isolated neutral H–Lu diatomic system, energies in the center-of-mass system, classical scattering by the repulsive branch of the lowest state identified
functional: scalar-relativistic ωB97M-V
remark: not checked against measurements
momentum-transfer cross section at 100 eV: 1.16 Å²
momentum-transfer cross section at 300 eV: 0.564 Å²
momentum-transfer cross section at 1000 eV: 0.220 Å²
momentum-transfer cross section at 3000 eV: 0.0815 Å²

isolated neutral Cs–La diatomic system, energies in the center-of-mass system, classical scattering by the repulsive branch of the lowest state identified
functional: scalar-relativistic PBE0
remark: not checked against measurements
momentum-transfer cross section at 100 eV: 6.87 Å²
momentum-transfer cross section at 300 eV: 4.13 Å²
momentum-transfer cross section at 1000 eV: 2.19 Å²
momentum-transfer cross section at 3000 eV: 1.15 Å²

an isolated pair of neutral Nb and Ba atoms, lowest electronic state found, classical scattering by the repulsive part of the potential, by centre-of-mass energy
functional: scalar-relativistic CCSD(T)
remark: not checked against measurements; less sure, as one determinant describes the pair poorly
momentum-transfer cross section at 100 eV: 5.68 Å²
momentum-transfer cross section at 300 eV: 3.61 Å²
momentum-transfer cross section at 1000 eV: 1.96 Å²
momentum-transfer cross section at 3000 eV: 1.05 Å²

isolated neutral C–Ru diatomic system, energies in the center-of-mass system, classical scattering by the repulsive branch of the lowest state identified
functional: scalar-relativistic Hartree-Fock
remark: not checked against measurements
momentum-transfer cross section at 100 eV: 2.34 Å²
momentum-transfer cross section at 300 eV: 1.44 Å²
momentum-transfer cross section at 1000 eV: 0.688 Å²
momentum-transfer cross section at 3000 eV: 0.303 Å²

isolated neutral Sn–I diatomic system, energies in the center-of-mass system, classical scattering by the repulsive branch of the lowest state identified
functional: scalar-relativistic PBE0
remark: not checked against measurements
momentum-transfer cross section at 100 eV: 5.82 Å²
momentum-transfer cross section at 300 eV: 3.72 Å²
momentum-transfer cross section at 1000 eV: 2.12 Å²
momentum-transfer cross section at 3000 eV: 1.13 Å²

isolated neutral Rh–Ba diatomic system, energies in the center-of-mass system, classical scattering by the repulsive branch of the lowest state identified
functional: scalar-relativistic ωB97M-V
remark: not checked against measurements
momentum-transfer cross section at 100 eV: 5.13 Å²
momentum-transfer cross section at 300 eV: 3.48 Å²
momentum-transfer cross section at 1000 eV: 2.01 Å²
momentum-transfer cross section at 3000 eV: 1.09 Å²

isolated neutral B–Ne diatomic system, energies in the center-of-mass system, classical scattering by the repulsive branch of the lowest state identified
functional: scalar-relativistic LDA
remark: not checked against measurements
momentum-transfer cross section at 100 eV: 1.26 Å²
momentum-transfer cross section at 300 eV: 0.666 Å²
momentum-transfer cross section at 1000 eV: 0.244 Å²
momentum-transfer cross section at 3000 eV: 0.0791 Å²

isolated neutral Te–Tl diatomic system, energies in the center-of-mass system, classical scattering by the repulsive branch of the lowest state identified
functional: scalar-relativistic LDA
remark: not checked against measurements
momentum-transfer cross section at 100 eV: 5.89 Å²
momentum-transfer cross section at 300 eV: 3.93 Å²
momentum-transfer cross section at 1000 eV: 2.31 Å²
momentum-transfer cross section at 3000 eV: 1.29 Å²

isolated neutral Te–Ta diatomic system, energies in the center-of-mass system, classical scattering by the repulsive branch of the lowest state identified
functional: scalar-relativistic MP2
remark: not checked against measurements
momentum-transfer cross section at 100 eV: 5.70 Å²

isolated neutral Kr–Xe diatomic system, energies in the center-of-mass system, classical scattering by the repulsive branch of the lowest state identified
functional: scalar-relativistic ωB97M-V
remark: the same calculation in r2SCAN missed its lab check on noble gases' repulsion below 80 eV
momentum-transfer cross section at 100 eV: 6.05 Å²
momentum-transfer cross section at 300 eV: 3.54 Å²
momentum-transfer cross section at 1000 eV: 1.87 Å²
momentum-transfer cross section at 3000 eV: 0.973 Å²

an isolated pair of neutral Na and Te atoms, lowest electronic state found, classical scattering by the repulsive part of the potential, by centre-of-mass energy
functional: scalar-relativistic LDA
remark: not checked against measurements
momentum-transfer cross section at 100 eV: 3.60 Å²
momentum-transfer cross section at 300 eV: 2.19 Å²
momentum-transfer cross section at 1000 eV: 1.09 Å²

isolated neutral Zn–Lu diatomic system, energies in the center-of-mass system, classical scattering by the repulsive branch of the lowest state identified
functional: scalar-relativistic r²SCAN
remark: not checked against measurements
momentum-transfer cross section at 100 eV: 4.30 Å²
momentum-transfer cross section at 300 eV: 2.74 Å²
momentum-transfer cross section at 1000 eV: 1.58 Å²
momentum-transfer cross section at 3000 eV: 0.890 Å²

an isolated pair of neutral Mg and Sb atoms, lowest electronic state found, classical scattering by the repulsive part of the potential, by centre-of-mass energy
functional: scalar-relativistic PBE0
remark: not checked against measurements
momentum-transfer cross section at 100 eV: 3.80 Å²
momentum-transfer cross section at 300 eV: 2.28 Å²
momentum-transfer cross section at 1000 eV: 1.14 Å²

isolated neutral Sc–Sn diatomic system, energies in the center-of-mass system, classical scattering by the repulsive branch of the lowest state identified
functional: scalar-relativistic PBE0
remark: not checked against measurements
momentum-transfer cross section at 100 eV: 4.65 Å²
momentum-transfer cross section at 300 eV: 2.75 Å²
momentum-transfer cross section at 1000 eV: 1.43 Å²
momentum-transfer cross section at 3000 eV: 0.721 Å²

isolated neutral Ga–Au diatomic system, energies in the center-of-mass system, classical scattering by the repulsive branch of the lowest state identified
functional: scalar-relativistic Hartree-Fock
remark: not checked against measurements
momentum-transfer cross section at 100 eV: 4.76 Å²
momentum-transfer cross section at 300 eV: 3.08 Å²
momentum-transfer cross section at 1000 eV: 1.72 Å²
momentum-transfer cross section at 3000 eV: 0.962 Å²

an isolated pair of neutral Sc and La atoms, lowest electronic state found, classical scattering by the repulsive part of the potential, by centre-of-mass energy
functional: scalar-relativistic LDA
remark: not checked against measurements
momentum-transfer cross section at 100 eV: 4.56 Å²
momentum-transfer cross section at 300 eV: 2.81 Å²
momentum-transfer cross section at 1000 eV: 1.45 Å²
momentum-transfer cross section at 3000 eV: 0.749 Å²

isolated neutral Ni–Cd diatomic system, energies in the center-of-mass system, classical scattering by the repulsive branch of the lowest state identified
functional: scalar-relativistic PBE0
remark: not checked against measurements
momentum-transfer cross section at 100 eV: 4.30 Å²
momentum-transfer cross section at 300 eV: 2.68 Å²
momentum-transfer cross section at 1000 eV: 1.44 Å²
momentum-transfer cross section at 3000 eV: 0.784 Å²

isolated neutral Cr–Br diatomic system, energies in the center-of-mass system, classical scattering by the repulsive branch of the lowest state identified
functional: scalar-relativistic LDA
remark: not checked against measurements
momentum-transfer cross section at 100 eV: 3.86 Å²
momentum-transfer cross section at 300 eV: 2.38 Å²
momentum-transfer cross section at 1000 eV: 1.24 Å²
momentum-transfer cross section at 3000 eV: 0.611 Å²

isolated neutral Na–Pt diatomic system, energies in the center-of-mass system, classical scattering by the repulsive branch of the lowest state identified
functional: scalar-relativistic r²SCAN
remark: not checked against measurements
momentum-transfer cross section at 100 eV: 3.64 Å²
momentum-transfer cross section at 300 eV: 2.23 Å²
momentum-transfer cross section at 1000 eV: 1.15 Å²
momentum-transfer cross section at 3000 eV: 0.575 Å²

isolated neutral Cl–Cd diatomic system, energies in the center-of-mass system, classical scattering by the repulsive branch of the lowest state identified
functional: scalar-relativistic PBE0
remark: not checked against measurements; the basis may hold a barely bound electron too tightly
momentum-transfer cross section at 3000 eV: 0.636 Å²

an isolated pair of neutral Ne and Tc atoms, lowest electronic state found, classical scattering by the repulsive part of the potential, by centre-of-mass energy
functional: scalar-relativistic PBE0
remark: not checked against measurements
momentum-transfer cross section at 100 eV: 3.11 Å²
momentum-transfer cross section at 300 eV: 1.77 Å²
momentum-transfer cross section at 1000 eV: 0.907 Å²
momentum-transfer cross section at 3000 eV: 0.423 Å²

isolated neutral O–La diatomic system, energies in the center-of-mass system, classical scattering by the repulsive branch of the lowest state identified
functional: scalar-relativistic ωB97M-V
remark: not checked against measurements
momentum-transfer cross section at 100 eV: 2.98 Å²
momentum-transfer cross section at 300 eV: 1.90 Å²
momentum-transfer cross section at 1000 eV: 0.932 Å²

an isolated pair of neutral Co and Ir atoms, lowest electronic state found, classical scattering by the repulsive part of the potential, by centre-of-mass energy
functional: scalar-relativistic LDA
remark: not checked against measurements
momentum-transfer cross section at 100 eV: 3.98 Å²
momentum-transfer cross section at 300 eV: 2.66 Å²
momentum-transfer cross section at 1000 eV: 1.57 Å²
momentum-transfer cross section at 3000 eV: 0.887 Å²

an isolated pair of neutral Mo and Xe atoms, lowest electronic state found, classical scattering by the repulsive part of the potential, by centre-of-mass energy
functional: scalar-relativistic Hartree-Fock
remark: not checked against measurements
momentum-transfer cross section at 100 eV: 5.96 Å²
momentum-transfer cross section at 300 eV: 3.68 Å²
momentum-transfer cross section at 1000 eV: 1.97 Å²
momentum-transfer cross section at 3000 eV: 1.06 Å²

isolated neutral Sr–Os diatomic system, energies in the center-of-mass system, classical scattering by the repulsive branch of the lowest state identified
functional: scalar-relativistic ωB97M-V
remark: not checked against measurements
momentum-transfer cross section at 100 eV: 4.88 Å²
momentum-transfer cross section at 300 eV: 3.25 Å²
momentum-transfer cross section at 1000 eV: 1.89 Å²
momentum-transfer cross section at 3000 eV: 1.04 Å²

isolated neutral V–Ru diatomic system, energies in the center-of-mass system, classical scattering by the repulsive branch of the lowest state identified
functional: scalar-relativistic LDA
remark: not checked against measurements
momentum-transfer cross section at 100 eV: 3.48 Å²
momentum-transfer cross section at 300 eV: 2.31 Å²
momentum-transfer cross section at 1000 eV: 1.34 Å²
momentum-transfer cross section at 3000 eV: 0.694 Å²

isolated neutral F–I diatomic system, energies in the center-of-mass system, classical scattering by the repulsive branch of the lowest state identified
functional: scalar-relativistic MP2
remark: not checked against measurements
momentum-transfer cross section at 100 eV: 3.24 Å²
momentum-transfer cross section at 300 eV: 2.01 Å²
momentum-transfer cross section at 1000 eV: 0.981 Å²
momentum-transfer cross section at 3000 eV: 0.455 Å²

isolated neutral Sr–Bi diatomic system, energies in the center-of-mass system, classical scattering by the repulsive branch of the lowest state identified
functional: scalar-relativistic r²SCAN
remark: not checked against measurements
momentum-transfer cross section at 100 eV: 5.98 Å²
momentum-transfer cross section at 300 eV: 3.71 Å²
momentum-transfer cross section at 1000 eV: 2.07 Å²
momentum-transfer cross section at 3000 eV: 1.13 Å²

isolated neutral He–V diatomic system, energies in the center-of-mass system, classical scattering by the repulsive branch of the lowest state identified
functional: scalar-relativistic Hartree-Fock
remark: not checked against measurements
momentum-transfer cross section at 100 eV: 1.25 Å²
momentum-transfer cross section at 300 eV: 0.576 Å²
momentum-transfer cross section at 1000 eV: 0.218 Å²
momentum-transfer cross section at 3000 eV: 0.0700 Å²

an isolated pair of neutral Ca and Nb atoms, lowest electronic state found, classical scattering by the repulsive part of the potential, by centre-of-mass energy
functional: scalar-relativistic CCSD(T)
remark: not checked against measurements; less sure, as one determinant describes the pair poorly
momentum-transfer cross section at 100 eV: 4.09 Å²
momentum-transfer cross section at 300 eV: 2.48 Å²
momentum-transfer cross section at 1000 eV: 1.30 Å²

an isolated pair of neutral Ru and Pd atoms, lowest electronic state found, classical scattering by the repulsive part of the potential, by centre-of-mass energy
functional: scalar-relativistic LDA
remark: not checked against measurements
momentum-transfer cross section at 100 eV: 4.58 Å²
momentum-transfer cross section at 300 eV: 3.05 Å²
momentum-transfer cross section at 1000 eV: 1.80 Å²
momentum-transfer cross section at 3000 eV: 0.990 Å²

isolated neutral Ru–Lu diatomic system, energies in the center-of-mass system, classical scattering by the repulsive branch of the lowest state identified
functional: scalar-relativistic ωB97M-V
remark: not checked against measurements
momentum-transfer cross section at 100 eV: 4.59 Å²
momentum-transfer cross section at 300 eV: 3.12 Å²
momentum-transfer cross section at 1000 eV: 1.87 Å²
momentum-transfer cross section at 3000 eV: 1.06 Å²